Simulation summary

We ran r²SCAN on Na2InBiI6 (R3) and found that its lattice constant a is 8.062 Å and its lattice constant c is 22.39 Å.